DFT results

Mg8LaSb6 (R-3), (11-20) face, thickness t = 8.1 Å by SCAN+rVV10 => D(E) averaged from about 0.2 eV below to about 0.2 eV above EF 0.298 states/eV per atom